{"formula": "monoclinic In4Al4SbAs7", "sg": "P2", "case": "H_i defect", "xc": "r2SCAN+rVV10, against HSE06's band edges", "defect donor level below the conduction band edge [eV]": 0.64, "acceptor energy level E_A measured from the top of the valence band [eV]": 0.73, "trap depth of the deepest defect level, relative to the nearest band edge [eV]": 0.64, "formation energy of H_i⁺ at the VBM [eV]": 1.11}
{"formula": "trigonal Li2Sn2Te3", "sg": "P-3m1", "case": "H_i defect", "xc": "r2SCAN, against HSE06's band edges", "defect donor level below the conduction band edge [eV]": 0.72, "acceptor energy level E_A measured from the top of the valence band [eV]": 0.32, "trap depth of the deepest defect level, relative to the nearest band edge [eV]": 0.32, "formation energy of H_i⁺ at the VBM [eV]": 1.39}
{"formula": "tetragonal Cu2BeGeS4", "sg": "I-42m", "case": "H_i defect", "xc": "r2SCAN+rVV10, against HSE06's band edges", "defect donor level below the conduction band edge [eV]": 0.57, "acceptor energy level E_A measured from the top of the valence band [eV]": 0.98, "trap depth of the deepest defect level, relative to the nearest band edge [eV]": 0.57, "formation energy of H_i⁺ at the VBM [eV]": 1.19}
{"formula": "Sc2(CN2)3", "sg": "R-3c", "case": "interstitial H", "xc": "r2SCAN, against HSE06's band edges", "defect donor level below the conduction band edge [eV]": 1.87, "trap depth of the deepest defect level, relative to the nearest band edge [eV]": 1.87, "acceptor energy level E_A measured from the top of the valence band [eV]": 2.80, "formation energy of H_i⁺ at the VBM [eV]": -1.11}
{"formula": "CuGaSiTe4", "sg": "I-4", "case": "Sb on Te's site", "xc": "r2SCAN, against HSE06's band edges", "defect donor level below the conduction band edge [eV]": 1.18, "acceptor energy level E_A measured from the top of the valence band [eV]": 0.49, "trap depth of the deepest defect level, relative to the nearest band edge [eV]": 0.49}
{"formula": "orthorhombic Ag2SiSe3", "sg": "Cmc2_1", "case": "H_i defect", "xc": "r2SCAN+rVV10, against HSE06's band edges", "defect donor level below the conduction band edge [eV]": 0.76, "acceptor energy level E_A measured from the top of the valence band [eV]": 0.72, "trap depth of the deepest defect level, relative to the nearest band edge [eV]": 0.72}
{"formula": "monoclinic BeAl14SiC12", "sg": "Cm", "case": "H_i defect", "xc": "r2SCAN, against HSE06's band edges", "defect donor level below the conduction band edge [eV]": 0.63, "acceptor energy level E_A measured from the top of the valence band [eV]": 1.33, "trap depth of the deepest defect level, relative to the nearest band edge [eV]": 0.63, "formation energy of H_i⁺ at the VBM relative to H2 gas [eV]": 0.07}
{"formula": "tetragonal Mg2ZnO3", "sg": "I4/mmm", "case": "H_i defect", "xc": "r2SCAN, against HSE06's band edges", "defect donor level below the conduction band edge [eV]": 0.57, "acceptor energy level E_A measured from the top of the valence band [eV]": 3.79, "trap depth of the deepest defect level, relative to the nearest band edge [eV]": 0.57, "formation energy of H_i⁺ at the VBM relative to H2 gas [eV]": -0.23}
{"formula": "tetragonal CuGaGe2P4", "sg": "I-4", "case": "H_i defect", "xc": "r2SCAN+rVV10, against HSE06's band edges", "defect donor level below the conduction band edge [eV]": 0.51, "acceptor energy level E_A measured from the top of the valence band [eV]": 0.88, "trap depth of the deepest defect level, relative to the nearest band edge [eV]": 0.51, "formation energy of H_i⁺ at the VBM [eV]": 1.21}
{"formula": "Ag3Hg2Al3Te8", "sg": "P-4", "case": "interstitial H", "xc": "r2SCAN+rVV10, against HSE06's band edges", "defect donor level below the conduction band edge [eV]": 0.63, "acceptor energy level E_A measured from the top of the valence band [eV]": 0.74, "trap depth of the deepest defect level, relative to the nearest band edge [eV]": 0.63, "formation energy of H_i⁺ at the VBM [eV]": 1.00}
{"formula": "orthorhombic YAlS3", "sg": "Pnma", "case": "Mg_Al defect", "xc": "r2SCAN, against HSE06's band edges", "defect donor level below the conduction band edge [eV]": 3.03, "acceptor energy level E_A measured from the top of the valence band [eV]": 0.15, "trap depth of the deepest defect level, relative to the nearest band edge [eV]": 0.15}
{"formula": "trigonal BaZn3S4", "sg": "P3_121", "case": "P_S defect", "xc": "r2SCAN+rVV10, against HSE06's band edges", "defect donor level below the conduction band edge [eV]": 2.43, "acceptor energy level E_A measured from the top of the valence band [eV]": 1.35, "trap depth of the deepest defect level, relative to the nearest band edge [eV]": 1.35, "acceptor-related emission peak energy [eV]": 1.47, "classical barrier for nonradiative carrier capture [eV]": 1.35}
{"formula": "chalcopyrite BeSiAs2", "case": "H_i defect", "xc": "r2SCAN, against HSE06's band edges", "defect donor level below the conduction band edge [eV]": 0.81, "acceptor energy level E_A measured from the top of the valence band [eV]": 0.84, "trap depth of the deepest defect level, relative to the nearest band edge [eV]": 0.81, "formation energy of H_i⁺ at the VBM [eV]": 1.35}
{"formula": "chalcopyrite MgSiP2", "case": "Si_P defect", "xc": "r2SCAN, against HSE06's band edges", "defect donor level below the conduction band edge [eV]": 1.53, "acceptor energy level E_A measured from the top of the valence band [eV]": 1.25, "trap depth of the deepest defect level, relative to the nearest band edge [eV]": 0.75}
{"formula": "rhombohedral La2GaAlO6", "sg": "R-3", "case": "Va_O defect", "xc": "r2SCAN, against HSE06's band edges", "defect donor level below the conduction band edge [eV]": 2.34, "trap depth of the deepest defect level, relative to the nearest band edge [eV]": 2.47}
{"formula": "tuite (Ca3(PO4)2)", "case": "Cu_i defect", "xc": "r2SCAN, against HSE06's band edges", "defect donor level below the conduction band edge [eV]": 2.13, "acceptor energy level E_A measured from the top of the valence band [eV]": 5.35, "trap depth of the deepest defect level, relative to the nearest band edge [eV]": 2.13}
{"formula": "monoclinic LiLa2SbO6", "sg": "P2_1/c", "case": "Va_O defect", "xc": "r2SCAN, against HSE06's band edges", "defect donor level below the conduction band edge [eV]": 3.28, "trap depth of the deepest defect level, relative to the nearest band edge [eV]": 2.72}
{"formula": "tetragonal AgCuHgGeS4", "sg": "I-4", "case": "Ni_Cu defect", "xc": "r2SCAN, against HSE06's band edges", "defect donor level below the conduction band edge [eV]": 0.26, "trap depth of the deepest defect level, relative to the nearest band edge [eV]": 0.26, "classical barrier for nonradiative carrier capture [eV]": 0.51, "acceptor-related emission peak energy [eV]": 0.60}
{"formula": "orthorhombic CaHfO3", "case": "Cl_i defect", "xc": "r2SCAN, against HSE06's band edges", "defect donor level below the conduction band edge [eV]": 3.89, "trap depth of the deepest defect level, relative to the nearest band edge [eV]": 2.26, "acceptor energy level E_A measured from the top of the valence band [eV]": 2.26}
{"formula": "Sr3YAlNb4SiO14", "sg": "P21", "case": "interstitial H", "xc": "r2SCAN, against HSE06's band edges", "defect donor level below the conduction band edge [eV]": 2.14, "acceptor energy level E_A measured from the top of the valence band [eV]": 0.20, "trap depth of the deepest defect level, relative to the nearest band edge [eV]": 0.20, "formation energy of H_i⁺ at the VBM [eV]": 1.17}
{"formula": "InSnBr3", "sg": "Pnma", "case": "interstitial H", "xc": "r2SCAN, against HSE06's band edges", "defect donor level below the conduction band edge [eV]": 1.54, "acceptor energy level E_A measured from the top of the valence band [eV]": 0.39, "trap depth of the deepest defect level, relative to the nearest band edge [eV]": 0.39, "formation energy of H_i⁺ at the VBM relative to H2 gas [eV]": 1.01}
{"formula": "rhombohedral Ba3In(BO3)3", "sg": "R-3", "case": "Be_B defect", "xc": "r2SCAN, against HSE06's band edges", "defect donor level below the conduction band edge [eV]": 4.54, "acceptor energy level E_A measured from the top of the valence band [eV]": 1.32, "trap depth of the deepest defect level, relative to the nearest band edge [eV]": 1.32}
{"formula": "chalcopyrite ZnSiAs2", "case": "H_i defect", "xc": "r2SCAN, against HSE06's band edges", "defect donor level below the conduction band edge [eV]": 0.98, "acceptor energy level E_A measured from the top of the valence band [eV]": 0.78, "trap depth of the deepest defect level, relative to the nearest band edge [eV]": 0.78, "formation energy of H_i⁺ at the VBM [eV]": 1.15}
{"formula": "tetragonal Sr2Bi2W3SiO16", "sg": "P-4", "case": "Cl_O defect", "xc": "r2SCAN+rVV10, against HSE06's band edges", "defect donor level below the conduction band edge [eV]": 1.03, "trap depth of the deepest defect level, relative to the nearest band edge [eV]": 1.03}